Calculated properties

compound & symmetry & case & theory & remark & result \\
\hline
α-Al2O3 & R-3c & C on Al's site next to N on O's site, charge -1, spin 1/2, about C1 symmetry, nucleus: O with 1 C at 1.44 Å and 3 Al at 1.95 to 2.12 Å, 1.44 Å from the atom with the most spin & DD-PBE0 on HSE06 geometries & this charge is never the stable one & ¹⁷O A_iso -15.5 MHz; electron–nuclear dipolar coupling constant T for ¹⁷O (A∥ = A_iso + 2T) -10.4 MHz; oxygen-17 quadrupole coupling constant (QCC) -8.66 MHz; spin-up minus spin-down electron count in the atom's Voronoi cell 0.051 electrons \\
quartz (SiO₂) & P3₂21, No. 154 & Sn substituting for Si paired with an O monovacancy, charge -1, spin 1/2, about C1 symmetry, nucleus: O with 1 Si at 1.57 Å and 1 Sn at 2.04 Å, 2.04 Å from the atom with the most spin & HSE06 & - & ¹⁷O A_iso -119 MHz; electron–nuclear dipolar coupling constant T for ¹⁷O (A∥ = A_iso + 2T) -14.0 MHz; oxygen-17 quadrupole coupling constant (QCC) -4.14 MHz; asymmetry parameter of the electric-field-gradient (EFG) tensor 0.56; spin-up minus spin-down electron count in the atom's Voronoi cell 0.100 electrons; s-orbital spin population in the atom's PAW sphere 0.013 electrons \\
monoclinic HfO₂ & - & La substituting for Hf paired with an O monovacancy, charge +2, spin 1/2, on the O site with 3 Hf at a mean 2.08 Å, about C1 symmetry, nucleus: O with 2 Hf at 1.98 to 2.17 Å and 1 La at 2.40 Å, 2.39 Å from the atom with the most spin & DD-PBE0 on HSE06 geometries & - & ¹⁷O A_iso -38.7 MHz; electron–nuclear dipolar coupling constant T for ¹⁷O (A∥ = A_iso + 2T) -40.1 MHz; oxygen-17 quadrupole coupling constant (QCC) -4.18 MHz; spin-up minus spin-down electron count in the atom's Voronoi cell 0.245 electrons \\
sinoite (Si₂N₂O) & - & F substituting for O paired with a Si monovacancy, charge -1, spin 1, about C1 symmetry, nucleus: O with 2 Si at 1.62 to 1.63 Å, 5.27 Å from the atom with the most spin & HSE06 & - & ¹⁷O A_iso -1.82 MHz; electron–nuclear dipolar coupling constant T for ¹⁷O (A∥ = A_iso + 2T) -1.16 MHz; oxygen-17 quadrupole coupling constant (QCC) -5.32 MHz; asymmetry parameter of the electric-field-gradient (EFG) tensor 0.09; spin-up minus spin-down electron count in the atom's Voronoi cell 0.011 electrons; s-orbital spin population in the atom's PAW sphere 0.001 electrons \\
rutile TiO2 & P42/mnm & Fe on Ti's site, charge +2, spin 2, about Cs symmetry, nucleus: O with 1 Fe at 1.76 Å and 2 Ti at 2.08 to 2.18 Å, 1.76 Å from the atom with the most spin, mean of 2 alike & r2SCAN on HSE06 geometries & in a test radical the isotropic part was over 25% off the all-electron value & ¹⁷O A_iso -10.1 MHz; electron–nuclear dipolar coupling constant T for ¹⁷O (A∥ = A_iso + 2T) -9.67 MHz \\
Ga1 In1 O4 Zn1 & P2/m, No. 10 & indium–oxygen divacancy, Ga and Zn ordered in rows, charge 0, spin 1/2, on the In site with 6 O at a mean 2.19 Å and the O site with 3 In and 1 Zn at a mean 2.12 Å, about Cs symmetry, nucleus: O with 1 Zn at 2.02 Å and 2 In at 2.22 Å, with the most spin & r2SCAN on HSE06 geometries & in a test radical the isotropic part was over 25% off the all-electron value & ¹⁷O A_iso -94.2 MHz; electron–nuclear dipolar coupling constant T for ¹⁷O (A∥ = A_iso + 2T) -117 MHz \\
HfZrO4 & Pc & F on O's site next to interstitial H, polar orthorhombic phase, Hf and Zr in alternate (001) planes, charge -1, spin 1/2, on the O site with 1 Hf and 2 Zr at a mean 2.11 Å, about C1 symmetry, nucleus: O with 2 Hf at 2.11 to 2.22 Å and 2 Zr at 2.15 to 2.27 Å, 2.15 Å from the atom with the most spin & DD-PBE0 on HSE06 geometries & this charge is never the stable one & ¹⁷O A_iso -1.08 MHz; electron–nuclear dipolar coupling constant T for ¹⁷O (A∥ = A_iso + 2T) -3.24 MHz; oxygen-17 quadrupole coupling constant (QCC) -1.32 MHz; spin-up minus spin-down electron count in the atom's Voronoi cell 0.044 electrons \\
bixbyite In₂O₃ & Ia3̄, No. 206 & Cu substituting for In, charge +1, spin 3/2, on the In site with 6 O at a mean 2.18 Å, about C1 symmetry, nucleus: O with 1 Cu at 2.05 Å and 3 In at 2.17 to 2.22 Å, 2.05 Å from the atom with the most spin & HSE06 & the ground state is unsure & ¹⁷O A_iso -15.8 MHz; electron–nuclear dipolar coupling constant T for ¹⁷O (A∥ = A_iso + 2T) -9.53 MHz; oxygen-17 quadrupole coupling constant (QCC) -3.36 MHz; asymmetry parameter of the electric-field-gradient (EFG) tensor 0.60; spin-up minus spin-down electron count in the atom's Voronoi cell 0.166 electrons; s-orbital spin population in the atom's PAW sphere 0.007 electrons \\